Computed values

compound & symmetry & case & method & remark & result \\
\hline
elementary step cyclo[CH(SiI3)CHCHCHCH]* → (Cp)* + SiI3* on Mo/Si-terminated (110) tetragonal MoSi2 & - & - & optB88-vdW//rev-vdW-DF2 & not checked against measurements & reaction energy (each species adsorbed separately) -0.73 eV \\
Mo(110) (clean surface) & - & C atom (bonded to H and 2 C, and to 2 Mo of the surface; one of 3 alike) of intact adsorbed MgCp2, 0.89 nm⁻² coverage & r²SCAN ΔSCF on r²SCAN+rVV10 geometries & not checked against measurements; partly dissociated, with a bond stretched by over 18% & core-level C 1s binding-energy shift (relative to C bonded to H, 2 C and Mg in gaseous MgCp2, after adding the adsorbate-free surface's work function) -1.23 eV; initial-state part of the C 1s shift (relative to C bonded to H, 2 C and Mg in gaseous MgCp2, after adding the adsorbate-free surface's work function) 1.70 eV; final-state (screening) part of the C 1s shift (relative to C bonded to H, 2 C and Mg in gaseous MgCp2, after adding the adsorbate-free surface's work function) -2.93 eV \\
polar orthorhombic (Pca21) Hf0.5Zr0.5O2 with Li on 6.25% of the cation sites and compensating vacancies on 4.69% of the O sites & - & fully relaxed (zero stress), one Hf15Zr15Li2O61 SQS realization, single ferroelectric domain, Voigt axes 1 ∥ long lattice vector and 3 ∥ P counted from fluorite & r²SCAN+rVV10 & not checked against measurements; the polar phase is strongly distorted & piezoelectric constant e31 3.67 C/m²; piezoelectric constant e32 -1.22 C/m²; piezoelectric constant e15 0.26 C/m²; piezoelectric constant e24 0.93 C/m² \\
AlN(10-10), with one F on each top Al and one H on each top N & - & Hf atom (bonded to 4 N, and to 2 F of the surface) of intact adsorbed Hf(NMe2)4, coverage 1.08 per nm² & r²SCAN on r²SCAN+rVV10 geometries & - & Bader charge of Hf (ground state) 2.43 e; Bader charge of Hf (with the core hole, counting its charge) 2.43 e; adsorbate's gain of Bader electrons with the core hole (which overstates the charge transfer) 0.14 \\
the gas-phase protolysis Ga(CH3)3 + CH3CH(CH3)OH → Ga(CH3CH(CH3)O)(CH3)2 + CH4 & - & - & ωB97M-V//ωB97X-D3(BJ) & this method missed its lab check on activation energies & activation enthalpy at 298 K (from separated reactants, singlet path) 29.4 kJ/mol \\
aminated monoclinic HfO2(001), with 3.8 bridging NH2 and 3.8 bridging OH per nm² & - & gain peak (mostly the O-H stretch of hydrogen-bonded OH bonded to three Hf) in the infrared difference spectrum (after less before, reacting groups only, field normal to the surface, 20 cm-1 line width) of the step N-H* + HfCl4 → N-HfCl3* + HCl, 1.1 nm² cell & r²SCAN+rVV10 & not checked against measurements; the product may have lower forms & infrared intensity gained (per cell, as that of one line of the same height) 2.5 km/mol \\
bixbyite indium oxide & - & (Ti_In–Ga_In) defect complex, net charge +1, at the In lattice position having 6 O atoms 2.13 to 2.23 Å away & r²SCAN & - & Bader charge of O (one atom 1.1 Å from the defect's centre) -1.22 e; Bader charge of O (one atom 2.5 Å from the defect's centre) -1.27 e; Bader charge of O (mean over 2 atoms 2.6 Å from the defect's centre) -1.29 e; Bader charge of O (mean over 2 atoms 2.7 Å from the defect's centre) -1.28 e; Bader charge of O (mean over 2 atoms 2.9 Å from the defect's centre) -1.29 e; Bader charge of In (mean over 2 atoms 3.2 Å from the defect's centre) 1.94 e \\
(0001) face of 4H-SiC with one hydrogen atom bonded to every surface silicon atom & - & etch step (*C)Si(OH)3 + H2O(g) → *CH + Si(OH)4(g) (H2O breaking the last Si-C back bond; once the site has reacted with 2 H2O), supercell cross-section 0.98 nm² & r²SCAN+rVV10 & may include the relief of strain in an etched pit; on the hexagonally stacked one of this polytype's two terraces & highest occupied level of the slab (after the step, with any gaseous product gone, relative to vacuum) -6.03 eV; lowest unoccupied level of the slab (after the step, with any gaseous product gone, relative to vacuum) -3.24 eV; change in the cell's outward dipole (after the step, with any gaseous product gone, from the surface before the step) -0.20 e Å \\
polar orthorhombic (Pca21) Hf0.25Zr0.75O2 with Al on 6.25% of the cation sites and compensating vacancies on 1.56% of the O sites & - & no applied stress, one quasirandom Zr23Hf7Al2O63 supercell, lowest-energy route found for polarity inversion of 32 f.u., path unconstrained & HSE06 on r²SCAN+rVV10 geometries & not checked against measurements & switching barrier 25.1 meV per formula unit \\
antipolar orthorhombic Pbca Hf0.75Zr0.25O2 with a silicon cation fraction of 3.12% & - & no applied stress, one SQS realization with cell contents Hf23Zr8SiO64 & r²SCAN+rVV10 & - & volume per cation site 32.88 Å³ \\
CH2OH adsorbed on the Rh(211) surface precovered with 5.6 × 10^14 Cl atoms/cm² & - & cell cross-section 1.07 nm^2 & optB88-vdW//rev-vdW-DF2 & the same calculation in rev-vdW-DF2 missed its lab check on clean surfaces & formation energy (against CH4(g), H2O(g) and H2(g)) 0.95 eV; change in adsorption energy from the clean surface (positive if weaker) 0.41 eV \\
precursor complex in the gas-phase ligand metathesis of Al(CH3)2Cl with SiH(CH3)3 giving AlH(CH3)2 and SiCl(CH3)3 & - & 2S+1 = 1 & ωB97X-D3(BJ) & - & Al-Cl distance (bond that the reaction breaks) 2.14 Å; Al-Cl Mayer bond order (bond that the reaction breaks) 1.02; Si-H distance (bond that the reaction breaks) 1.52 Å; Si-H Mayer bond order (bond that the reaction breaks) 0.70; Al-H distance (bond that the reaction forms) 1.89 Å; Al-H Mayer bond order (bond that the reaction forms) 0.22 \\
bare α-Al2O3(0001) & - & ordered monolayer of the carboxylic acid C12H24O2 (R-COOH → RCOO* + H*, R = undecyl, H* on a surface anion) & BEEF-vdW on rev-vdW-DF2 geometries & not checked against measurements; a small difference, which magnifies errors & reaction energy per added molecule (on going from 2.56 to 3.41 per nm², negative if favourable) -2.8 eV \\
amorphous InGaZnO4 & - & O atom (bonded to 1 In, 1 Ga and 1 Zn; to 2 In, 1 Ga and 1 Zn without the defect; 3.15 Å from the defect) at an O vacancy holding one H (charge -1; as H on metal; the missing O was bonded to 1 In, 1 Ga and 1 Zn; nearest metals Zn at 1.7 Å, In at 1.9 Å, Ga at 2.3 Å, Ga at 2.6 Å and Ga at 3.1 Å) & LAK on r²SCAN geometries & such values missed their lab check; a learned potential made the glass; it may ionize in a larger cell; metals trap two of the electrons, and in HSE06 such forms are almost never as stable as charge +1 & quadrupole coupling C_Q of ¹⁷O -2.57 MHz \\
gallium antimonide (GaSb) & - & Na interstitial migration, path: the lowest for long-range travel, charge +1 & r²SCAN & not checked against measurements & lowest principal value of the saddle's elastic dipole less the ground state's orientation average (positive if it expands the crystal) -2.1 eV; middle principal value of the saddle's elastic dipole less the ground state's orientation average (positive if it expands the crystal) 4.2 eV; highest principal value of the saddle's elastic dipole less the ground state's orientation average (positive if it expands the crystal) 4.2 eV \\
amorphous gallium-zinc oxide (1:1 Ga:Zn) & - & O atom (bonded to 1 Ga and 3 Zn at 1.84 to 2.26 Å), melt-quench model no. 8, without defects & r²SCAN with semicore states & such values missed their lab check; a learned potential made the glass & quadrupole coupling C_Q of ¹⁷O 3.16 MHz \\
h-boron nitride & - & (O_N–Al_B) defect complex, expt. lattice, Q = 0, spin state S = 1/2, point symmetry ≈ Cs & HSE & - & net spin on all the Al atoms 0.26 electrons; net spin on all the B atoms 0.42 electrons; net spin on all the N atoms 0.26 electrons; net spin on all the O atoms 0.06 electrons \\
N on O's site with added H near the interface of amorphous SiO2 on amorphous InGaZnO4 (model 2) & - & 6.4 Å from interface 1 on the amorphous InGaZnO4 side & HSE & one site in one model; this method missed its lab check & isotropic N-14 hyperfine coupling of the atom with the most spin (charge state +1) 28.8 MHz \\
titanium diboride (TiB2) & P6/mmm & F interstitial migration, F in 2-fold B coordination at the rate-determining saddle point for three-dimensional diffusion & r²SCAN & - & shortest F-B distance 1.44 Å; distance of F from the nearest ideal B site 0.97 Å; length of F's hop 2.55 Å \\
purple plague (AuAl2) & Fm-3m & unsupported Ø 1.17 nm nanowire with [100] axial orientation, made, periodic Al24Au12 cell of 36 atoms, current parallel to the wire, at 300 K & PBEsol + non-self-consistent spin-orbit coupling on rescaled r²SCAN geometries & not checked against measurements; partly reconstructed from the ideal cut & ballistic conductance 6.73 G₀; ballistic conductance per cross-sectional area 0.482 ×10¹⁵ S/m²; ratio to the bulk's ballistic conductance per area 0.729; ratio to the bulk's conductivity (at the same constant relaxation time) 0.251 \\
amorphous indium-gallium oxide (2:1 In:Ga) & - & Ga atom (bonded to 6 O; to 5 O without the defect; 2.60 Å from the defect) at an O vacancy (charge +2; the missing O was bonded to 2 In and 2 Ga; nearest metals In at 1.8 Å, Ga at 2.1 Å, In at 2.2 Å, Ga at 2.6 Å and Ga at 3.4 Å) & HSE06 on r²SCAN geometries & such values missed their lab check; a learned potential made the glass; includes a lasting rearrangement of the glass & quadrupole coupling C_Q of ⁷¹Ga -18.8 MHz \\
amorphous oxide with a metal composition of In:Ga:Zn = 1:1:2 & - & Zn atom (bonded to 4 O at 1.90 to 2.10 Å), melt-quench model no. 7, without defects & LAK on r²SCAN geometries & such values missed their lab check; a learned potential made the glass & quadrupole coupling C_Q of ⁶⁷Zn -20.9 MHz \\
reaction NiCp(NO)* → Ni(NO)* + (Cp)* on Ni(111) & - & - & r²SCAN+rVV10//rev-vdW-DF2 & this method puts whole depositions too far uphill; a ligand is bound by another atom than usual & reaction energy (each species adsorbed separately) -0.04 eV \\
cubic perovskite strontium titanate & - & point defect Li_Sr & r²SCAN & - & distance from the Li atom to its nearest neighbour, O (charge +1) 2.08 Å; displacement of the Li atom from the lattice site (charge +1) 0.72 Å \\